First-principles data

Crystal, Symmetry, Case, Theory, Remark, Result
CuSi₂P₃, "Imm2, #44", (100) plane strained biaxially by -3%, DFT-r2SCAN, -, maximum distance from Cu to its first-shell neighbors 2.224 Å; ε_⊥ (normal to the (100) plane) 2.142 %
intermetallic Ti₆Cd₂Cu, "Fmmm, #69", [010] axis strained uniaxially by +1.5%, DFT-r2SCAN, -, maximum distance from Cu to its first-shell neighbors 3.021 Å
ordered K₀.₅Li₀.₅CuBr₂, "I222, #23", [010] axis strained uniaxially by +1%, DFT-HSE06, -, maximum distance from Cu to its first-shell neighbors 2.672 Å
intermetallic Cu₃AgIn, "Cm, #8", at a pressure of 20 GPa, DFT-r2SCAN, -, maximum distance from Cu to its first-shell neighbors 2.908 Å; volumetric change -11.37 %
chalcostibite CuSbS₂, -, (001) plane strained biaxially by -0.8%, DFT-HSE06, -, maximum distance from Cu to its first-shell neighbors 2.330 Å; ε_⊥ (normal to the (001) plane) 0.628 %
Cu2GeSTe2, Imm2, +3% uniaxial strain along [001], DFT-r2SCAN, -, maximum distance from Cu to its first-shell neighbors 2.269 Å; mean lateral strain ε_lat -1.061 %
CuGeF₆, "P-1, #2", (001) plane strained biaxially by -1.5%, DFT-HSE06, -, maximum distance from Cu to its first-shell neighbors 1.937 Å
RbTlCuAuI₄, "C2, #5", [100] axis strained uniaxially by -1%, DFT-HSE06, -, maximum distance from Cu to its first-shell neighbors 2.838 Å; mean lateral strain ε_lat 0.369 %
Cu₂ZnSiSe₂Te₂, "Fmm2, #42", [001] axis strained uniaxially by +2%, DFT-r2SCAN, -, maximum distance from Cu to its first-shell neighbors 2.556 Å; mean lateral strain ε_lat -0.712 %
barium copper nickel oxide Ba₂CuNiO₄, "C2/m, #12", (001) plane strained biaxially by -1%, DFT-HSE06, -, maximum distance from Cu to its first-shell neighbors 1.950 Å; ε_⊥ (normal to the (001) plane) 0.623 %
barium copper oxide Ba₂CuO₃, "Immm, #71", [001] axis strained uniaxially by -0.5%, DFT-r2SCAN, -, maximum distance from Cu to its first-shell neighbors 2.061 Å; mean lateral strain ε_lat 0.147 %
intermetallic NbCuNi₆, "Cmmm, #65", at a pressure of 8 GPa, DFT-r2SCAN, -, maximum distance from Cu to its first-shell neighbors 2.522 Å; volumetric change -3.364 %
copper bismuth tungsten oxide CuBiW₂O₈, "P1, #1", (001) plane strained biaxially by -0.5%, DFT-PBEsol, -, maximum distance from Cu to its first-shell neighbors 1.818 Å; ε_⊥ (normal to the (001) plane) 0.615 %
intermetallic CuIr₃, "Cmmm, #65", [100] axis strained uniaxially by +1.2%, DFT-PBEsol, -, maximum distance from Cu to its first-shell neighbors 2.689 Å; mean lateral strain ε_lat -0.375 %
orthorhombic CuGeO3, Pmma, -1% biaxial strain in the (001) plane, r²SCAN+D3(BJ), not the ground state, maximum distance from Cu to its first-shell neighbors 1.927 Å; ε_⊥ (normal to the (001) plane) 1.014 %